DFT results

According to DD-r²SCAN + one-dimensional multiphonon theory with HSE06 coupling, interstitial C in α-Al2O3 (R-3c) (net spin 1 μB at charge -1 and 0 μB at charge -2) (remark: depends on where the coupling is taken; such values missed their lab check badly, and real capture can be far faster) has a direct multiphonon electron capture cross-section at 300 K, charge state -1 of 4.6e-20 cm².
According to HSE06 + one-dimensional multiphonon theory, Mo on the Si site (Mo_Si) in 4H-silicon carbide (k configuration on the Si sublattice, M(q = 0) = 2 μ_B, M(q = -1) = 3 μ_B) (remark: the spin is unsure; depends on where the coupling is taken; such values missed their lab check badly, and real capture can be far faster) has a direct multiphonon electron capture cross-section at 300 K, charge state 0 of 1.8e-15 cm², a direct multiphonon electron capture cross-section at 150 K, charge state 0 of 2.6e-15 cm², a direct multiphonon electron capture cross-section at 450 K, charge state 0 of 1.4e-15 cm², a direct multiphonon electron capture coefficient at 300 K for the defect in charge state 0 of 3.5e-08 cm³/s and an Ea of the electron capture cross section around 300 K, defect initially in charge state 0 of -0.02 eV.
At the r²SCAN + one-dimensional multiphonon theory with HSE06 coupling level, a gallium–nitrogen divacancy (V_Ga–V_N) in gallium(III) nitride (GaN) (spin-polarized, total moment 1 μB at charge state -1 and 0 μB at charge state -2) (remark: from an extrapolated curve; other routes probably dominate; such values missed their lab check badly, and real capture can be far faster) shows a direct multiphonon hole capture cross-section at 300 K, charge state -2 of 3.2e-19 cm².
At the HISS + one-dimensional multiphonon theory with HSE06 coupling level, Co on the Hf site (Co_Hf) in baddeleyite-type hafnia (μ_tot(q = +1) = 2 μB, μ_tot(q = 0) = 3 μB, q = 0 in a metastable atomic configuration) (remark: the same atoms are lower as another defect; the spin is unsure; a lower electronic state was found; the host also self-traps holes; such values missed their lab check badly, and real capture can be far faster) shows a direct multiphonon hole capture cross-section at 300 K, charge state 0 of 9.8e-16 cm².
At the DD-r²SCAN + one-dimensional multiphonon theory with HSE06 coupling level, C on the N site (C_N) in β-silicon nitride (P6_3/m, hexagonal) (N site with 3 Si ligands, mean bond length 1.73 Å, net spin moment 0 μB when the charge is +1 and 1 μB when it is 0) (remark: one vibration describes it poorly; such values missed their lab check badly, and real capture can be far faster) shows a direct multiphonon hole capture cross-section at 300 K, charge state 0 of 2e-14 cm².
At the r²SCAN + one-dimensional multiphonon theory with HSE06 coupling level, Pd on Zn's site in wurtzite ZnO (P63mc) (net spin 3 μB at charge +1 and 2 μB at charge 0) (remark: from an extrapolated curve; other routes probably dominate; such values missed their lab check badly, and real capture can be far faster) shows a direct multiphonon electron capture cross-section at 300 K, charge state +1 of 1.9e-16 cm².
According to r²SCAN + one-dimensional multiphonon theory with HSE06 coupling, a pair made of Pt at a substitutional site and Na at an interstitial site (Pt_Si–Na_i) in silicon (Si) (spin-polarized, total moment 1 μB at charge state 0 and 0 μB at charge state -1) (remark: the spin is unsure; from an extrapolated curve; other routes probably dominate; such values missed their lab check badly, and real capture can be far faster) has a direct multiphonon hole capture cross-section at 300 K, charge state -1 of 6.7e-22 cm².
At the r²SCAN + one-dimensional multiphonon theory with HSE06 coupling level, vanadium on the Ga site in IGZO (InGaZnO4) (P2/m, monoclinic) (cation-ordered structure, total magnetic moment 1 μB for q = +1 and 2 μB for q = 0) (remark: the carrier changes its orbital on the way; one charge would lose its carrier to a band; from an extrapolated curve; other routes probably dominate; depends on where the coupling is taken; such values missed their lab check badly, and real capture can be far faster) shows a direct multiphonon electron capture cross-section at 300 K, charge state +1 of 4.4e-20 cm².